Formula; Symmetry; System; Method; Phonon frequency below which 50% of the heat is carried for a grain size of 100 nm [cm^-1]; Phonon frequency below which 90% of the heat is carried for a grain size of 100 nm [cm^-1]
orthorhombic Mn3B4; Immm; at 300 K; DFT-r2SCAN; 160; 245